{"formula": "InAlSe3", "sg": "Cm", "xc": "vdW-DF-cx", "directional harmonic mean hole mass ⟨1/m_h*⟩⁻¹ [m0]": 0.567}